Compound, Symmetry, Case, Method, Remark, Result
interstitial O at the asymmetric 48.9° grain boundary (1 -4 0)/(-10 -2 7) (Σ51) in bcc Mo, -, "site ranked 10 of 121 from the most stable by a learned potential, 0.81 solute atoms per nm²", RPBE, not checked against measurements; the solute changed the boundary's structure, segregation energy from its most stable site in bulk Mo (negative if bound) -2.25 eV
an isolated pair of neutral Sr and Ir atoms, -, "lowest electronic state found, spin-unrestricted", scalar-relativistic r2SCAN, -, net number of unpaired spins (1.4 Å apart) 1; net number of unpaired spins (1.5 Å apart) 1; net number of unpaired spins (1.6 Å apart) 1; net number of unpaired spins (1.8 Å apart) 1; net number of unpaired spins (2 Å apart) 1; net number of unpaired spins (2.2 Å apart) 1
monoclinic ZrO₂, P2₁/c, "Rh_Zr defect, charge -1, atom: O with 3 Zr at 2.07 to 2.13 Å, 2.9 Å from the defect", HSE06 ΔSCF on r2SCAN geometries, such values missed their lab check, core-level O 1s binding-energy shift (relative to the same site in the perfect crystal) -0.88 eV; core-level O 1s binding-energy shift (relative to the mean over O's sites in the perfect crystal) -0.63 eV
clean Si(100)-p(2×2) surface with asymmetric dimers, -, "Si atom (bonded to 3 Cl and Si) of intact adsorbed Si2Cl6, 0.85 nm⁻² coverage", PBEsol ΔSCF on r2SCAN+rVV10 geometries, "its lab check passed, but had no case like this; at best metastable, as a reacted form is lower; less sure, as electrons probably drifted into a level that the hole pulls down", "core-level Si 2p3/2 binding energy (from the vacuum level of the adsorbate-free surface, calibrated to one measured line) 106.94 eV; core-level Si 2p3/2 binding-energy shift (relative to the substrate's own line) 2.60 eV"